Computed values

According to GW (G0W0@PBEsol), an atomically thin sheet of ilmenite-type O₃SnTi [R3̄, no. 148] (layer number N = 1) has a calculated min. direct gap of 5.100 eV. According to r2SCAN, Pd₂PtZn₃Zr₃ [P31m, no. 157] has an electronic density of states near the Fermi level (within about 0.4 eV) of 0.662 states/eV per atom. At the PBEsol level, As₂GaIn₅P₄ [Cm, no. 8] (remark: doubtful: the gap is so narrow that the bands may be inverted) shows an average electron effective mass of 0.03 mₑ. At the LDA level, Bi_Sb in Cu₃Sb₄Y₃ [I4̄3d, no. 220] (site fraction 1/16) (remark: doubtful: it includes the strain energy of another functional's geometry) shows a substitution energy E_sub of 0.52 eV. According to PET-MAD-S 1.6 (machine-learned potential), Bi₃S₁₈SbSi₆ [P3, no. 143] has an E_form of -0.55 eV/atom. According to mBEEF, neutral V_N (site 4 of 7) in Al₄Ga₂InN₇ [R3m, no. 160] (42-atom cell, μ_i = μ_i(pure element)) (remark: doubtful: it includes the strain energy of another functional's geometry) has an energy of formation of 4.94 eV. According to PBEsol, the (001) surface of Hf4NO [P21/c] (14.0 Å film) has an electronic density of states near the Fermi level (within about 0.2 eV) of 0.798 states/eV per atom. According to PBEsol, the (1 1 0) surface plane of Mo₃NbW [I4mm, no. 107] (4.5 Å thick film) has an electronic density of states near the Fermi level (within about 0.2 eV) of 1.084 states/eV per atom. According to HISS, an atomically thin sheet of molybdenum dichloride dioxide [Cc, no. 9] (2 layers thick) has a calculated E_gap of 3.67 eV. At the MS-B86bl level, P substituting for S (site 2 of 3) in K3HWOS4 [Pmn21] (1 in 16) shows a calculated max. energy gap near E_F of 0.932 eV and a calculated occupied-unoccupied gap of 0.932 eV. According to r2SCAN, the (001) surface of TaV2Ge6 [C222] (6.6 Å film) has a surface energy of 1.47 J/m². According to vdW-DF3-opt1, the (0 0 1) surface plane of barium triselenide [Cmcm, no. 63] (14.6 Å thick film) has an E_vac − E_CBM of 4.02 eV. At the PET-OMat-S (machine-learned potential) level, La6ZnIn5 [Cmmm] (remark: without LO-TO splitting) shows a top zone-centre optical mode of 135 cm^-1. According to PBEsol, Ce substituting for Ba in Ba2LaTaO6 [R-3] (25% Ce) (remark: doubtful: the moment doesn't fit the electron count, so bands are partly filled on this k-mesh) has a total spin moment m_s of the cell of 1.66 μB and a maximum local spin moment of 1.027 μB. At the HSE06 level, a neutral Ga-on-Al antisite (site 1 of 2) in InGa2Al3P6 [P-4m2] (24-atom cell) shows a calculated max. energy gap near E_F of 2.258 eV and a calculated occupied-unoccupied gap of 2.258 eV. At the r²SCAN+D3(BJ)-ATM level, the (0001) surface plane of titanium aluminide [R3̄m, no. 166] (9.1 Å thick film) shows a work function Φ of 4.42 eV.